Q: What does HSE12 give for the (100) surface plane of MnCo4Ni4 [I4/mmm, No. 139] (3.7 Å film)?
A: The work function φ is 4.0 eV.

Q: What does r²SCAN give for Sn substituting for Al (Sn_Al) (6-fold site) in Cu2Al3 [P-3m1, No. 164] (1 in 18)?
A: The density of states within about 0.4 eV of the Fermi energy is 0.243 states/eV per atom.

Task: estimate the HSE result for the (11-20) surface plane of SrAg2SeTe [P3m1, No. 156] (6.8 Å film).
Answer: calculated lowest direct bandgap 1.858 eV

Task: estimate the r²SCAN result for the (11-20) surface of K5LiSb2 [R-3m] (11.9 Å film).
Answer: E_vac − E_VBM 2.8 eV

Task: estimate the AM05 result for Ga substituting for Pb (Ga_Pb) (next to 2 Se and 4 Te) in Pb3CdSeTe3 [Amm2, No. 38] (1 in 12).
Answer: calculated highest occupied to lowest unoccupied eigenvalue gap 0.000 eV

Q: What does PET-OMat-S (machine-learned potential) give for Mg2Cu3Ga [P6_3/mmc, No. 194]?
A: The formation energy per atom is -0.2 eV atom⁻¹.

Task: estimate the r²SCAN+rVV10 result for a neutral Co-on-Ge antisite (Co_Ge) in Co3Ga3Ge [R-3m, No. 166] (28-atom cell).
Answer: density of states within about 0.4 eV of the Fermi energy 0.434 states/eV per atom, spin polarization ratio near the Fermi energy 4.02 %, net spin magnetic moment per cell 8.57 Bohr magnetons and max. atomic spin moment ms 1.974 Bohr magnetons

Q: What does r²SCAN give for Ni substituting for Cr in CrGa2AlO6 [R3] (1 in 4)?
A: The net spin magnetic moment per cell is 10 Bohr magnetons and the max. atomic spin moment ms is 2.446 Bohr magnetons.

Task: estimate the HSE result for ZrNbO4 [C2/m, No. 12] (remark: doubtful: it includes the strain energy of another functional's geometry).
Answer: formation energy per atom -3.0 eV atom⁻¹

Q: What does GGA-PBEsol give for SrCa5SSe3Te2 [Cm, No. 8]?
A: The calculated energy band gap is 1.5 eV.

Q: What does LDA give for Y2IrNi3 [R-3m, No. 166]?
A: The density of states within about 0.4 eV of the Fermi energy is 0.825 states/eV per atom.

Task: estimate the SCAN result for Sc2Zr2Se3S3 [Pm, No. 6] (remark: doubtful: it includes the strain energy of another functional's geometry).
Answer: formation energy per atom -1.8 eV atom⁻¹

Task: estimate the optB88-vdW result for CaO3 [Aea2, No. 41].
Answer: directional harmonic mean hole mass ⟨1/mh*⟩⁻¹ 2.038 mₑ

Task: estimate the LDA result for a neutral Al vacancy in Ti7Al6 [R-3m] (52-atom cell, Ti-rich) (remark: doubtful: it includes the strain energy of another functional's geometry).
Answer: defect formation energy 1.4 eV

Task: estimate the optB88-vdW result for Ta substituting for Nb (Ta_Nb) in NbMo7 [R-3m, No. 166] (1 in 4).
Answer: density of states within about 0.4 eV of the Fermi energy 0.570 states/eV per atom

Task: estimate the rev-vdW-DF2 result for a neutral Cl-on-Al antisite in ScAlCl6 [R3] (32-atom cell).
Answer: net spin magnetic moment per cell 1.998 Bohr magnetons and max. atomic spin moment ms 0.492 Bohr magnetons